Simulation summary

[DFT-HSE06] TiRh2Al5 (Cm), -1.6% uniaxial strain along [001]: calculated band gap = 0.00 eV